Simulation summary

In3NAs2 in No. 119 was studied in PET-MAD-S 1.6 (machine-learned potential), where its volume equals 23.4 Å3/atom.